With HSE06 ΔSCF on r²SCAN geometries, we obtain for an O atom (neighbours Ga at 1.92 Å (which has 4 O), Zn at 1.93 Å (4 O), Zn at 2.10 Å (4 O), Zn at 2.13 Å (4 O)) in amorphous GaZnO_x (Ga/Zn = 1/5) (defect-free, quenched sample 5) (remark: not checked against measurements; a learned potential made the glass) an O 1s binding energy relative to the average for oxygen in the defect-free film of 0.15 eV.